Simulation summary

PBE0@PBE gives the hexagonal cesium cadmium bromide(101̄0) surface (13.2 Å thick layer) a valence band maximum below the vacuum level of 6.96 eV.

PBE gives the Ga₂AlAsSb₂(100) surface (Imm2) (8.6 Å thick layer) a valence band maximum below the vacuum level of 4.67 eV.

HSE06@PBE gives the InGaS₃(010) surface (Cm) (5.8 Å thick layer) a valence band maximum below the vacuum level of 7.03 eV.

PBEsol gives the ordered Ge₀.₅Si₀.₅O₂(010) surface (Cc) (4.4 Å thick layer) a valence band maximum below the vacuum level of 8.33 eV.